DFT results

With DFT (r2SCAN), we obtain for KSrBi₂O₆ (space group I4̄2m) a degree of elongation of the equilibrium particle shape of 1.11 and a Wulff shape flatness of 1. With r2SCAN+rVV10, we obtain for Sb₃AsTe₆(101̄7) surface (space group R3m) an E_surf of 0.37 J/m2. Calculations on Ba₃Nb₄O₁₃ (space group C2/c) with hybrid DFT (HSE06) yield a calculated Eg of 5.73 eV. With DFT (r2SCAN), we obtain for Sc5Rh4Si10 (space group P4/mbm) a magnetic moment of 0.00 μB per atom. Calculations on ScGeTe₃ (space group R3̄) with r2SCAN+rVV10 yield a shear elastic modulus of 17 GPa and an E-modulus of 43 GPa. Calculations on Ca3Pt3Ga (space group Cmcm) with DFT (r2SCAN) yield a ρ of 8.40 g cm⁻³, an energy above the convex hull of competing phases of 33 meV atom⁻¹, a cohesive energy of the solid of 4.73 eV/atom and a total DOS at the Fermi energy of 0.39 per eV per atom. With r2SCAN+rVV10, we obtain for OsMo₇Se₁₆ (space group P1) an average volume per atom of 20.7 Å³ per atom. Calculations on Ra₈HfZr₇O₂₄ (space group I4/mmm) with DFT (r2SCAN) yield a ρ of 8.18 g cm⁻³, an energy above the convex hull of competing phases of 0 meV atom⁻¹ and a cohesive energy of the solid of 6.68 eV/atom.